1. tetragonal Co4FePt3 (#139): PET-OMat-S (machine-learned potential) bulk modulus 152 GPa
2. monoclinic ZrCl4 (#13), at 1.5 GPa: LDA (remark: doubtful) hole mass (harmonic mean over directions) 1.222 m_e
3. cubic ordered Mg0.75Hg0.25 (#221): PET-OMAD-S (machine-learned potential) bulk modulus 52 GPa
4. orthorhombic BaCaNI (#25), at 1 GPa: PBEsol calculated band gap 0.00 eV